Simulation summary

At the PW6B95-D3(BJ)//ωB97X-D3(BJ) level, the gas-phase ligand exchange ScBr3 + Al(C2H5)3 → Sc(C2H5)Br2 + Al(C2H5)2Br (remark: not checked against measurements) shows a ΔrH(298 K) of 18.4 kJ/mol.